First-principles data

- monoclinic hafnium oxide (P2_1/c), C-on-O substitution complexed with an Y-on-Hf substitution (C_{O}–Y_{Hf}), most stable geometry for each charge state: hybrid DFT (HSE06) (remark: the supercell may bias an open shell's anisotropy; not checked against measurements) lowest principal value of the elastic dipole (positive if it expands the crystal) (charge +2, Fermi level at the valence band top) -0.3 eV, middle principal value of the elastic dipole (positive if it expands the crystal) (charge +2, Fermi level at the valence band top) 11.1 eV, highest principal value of the elastic dipole (positive if it expands the crystal) (charge +2, Fermi level at the valence band top) 13.3 eV
- alpha-Al2O3 (R-3c), La on Al's site next to Zr on Al's site, in its lowest form at each charge: DD-r2SCAN (remark: the supercell may bias an open shell's anisotropy; not checked against measurements) lowest principal value of the elastic dipole (positive if it expands the crystal) (charge 0) 35.1 eV, middle principal value of the elastic dipole (positive if it expands the crystal) (charge 0) 63.0 eV, highest principal value of the elastic dipole (positive if it expands the crystal) (charge 0) 63.0 eV